First-principles data

[a collision-limit estimate on ωB97M(2)//PBE0-D3(BJ)] gas-phase reaction GeMe(OMe)3 → Ge(OMe)3 + Me (remark: not checked against measurements): log10(k∞,max/s⁻¹) at 200 °C = -19.9, log10(k∞,max/s⁻¹) at 300 °C = -13.3, log10(k∞,max/s⁻¹) at 400 °C = -8.6
[a collision-limit estimate on ωB97M-V//PBE0-D3(BJ)] the gas-phase reaction Al(tBu)3 → Al(tBu)2 + tBu (remark: not checked against measurements): log10(k∞,max/s⁻¹) at 200 °C = -10.4, log10(k∞,max/s⁻¹) at 300 °C = -4.9, log10(k∞,max/s⁻¹) at 400 °C = -1.0
[a collision-limit estimate on PBE0-D3(BJ)] gas-phase reaction TaCl4I → TaCl4 + I (remark: not checked against measurements): log10(k∞,max/s⁻¹) at 200 °C = -6.0, log10(k∞,max/s⁻¹) at 300 °C = -2.1, log10(k∞,max/s⁻¹) at 400 °C = 0.7
[a collision-limit estimate on ωB97M(2)//PBE0-D3(BJ)] gas-phase reaction CHI3 → CHI2 + I (remark: not checked against measurements): log10(k∞,max/s⁻¹) at 200 °C = -3.8, log10(k∞,max/s⁻¹) at 300 °C = -0.1, log10(k∞,max/s⁻¹) at 400 °C = 2.5
[a collision-limit estimate on ωB97M(2)//PBE0-D3(BJ)] gas-phase reaction Hf(SiCl3)(NMe2)3 → Hf(NMe2)3 + SiCl3 (remark: not checked against measurements): log10(k∞,max/s⁻¹) at 200 °C = -18.6, log10(k∞,max/s⁻¹) at 300 °C = -11.8, log10(k∞,max/s⁻¹) at 400 °C = -7.1
[a collision-limit estimate on CCSD(T)//PBE0-D3(BJ)] the gas-phase reaction ReCl → Re + Cl (remark: not checked against measurements; a ground state's spin is unsure): log10(k∞,max/s⁻¹) at 200 °C = -16.8, log10(k∞,max/s⁻¹) at 300 °C = -11.4, log10(k∞,max/s⁻¹) at 400 °C = -7.5
[a collision-limit estimate on CCSD(T)//PBE0-D3(BJ)] gas-phase reaction WF5Cl → WF4Cl + F (remark: not checked against measurements): log10(k∞,max/s⁻¹) at 200 °C = -31.5, log10(k∞,max/s⁻¹) at 300 °C = -22.9, log10(k∞,max/s⁻¹) at 400 °C = -16.8
[a collision-limit estimate on r2SCAN-D4//PBE0-D3(BJ)] gas-phase reaction Ir(allyl)(CO)2 → Ir(CO)2 + allyl (remark: not checked against measurements; spin-orbit coupling is treated only roughly): log10(k∞,max/s⁻¹) at 200 °C = -17.1, log10(k∞,max/s⁻¹) at 300 °C = -10.8, log10(k∞,max/s⁻¹) at 400 °C = -6.4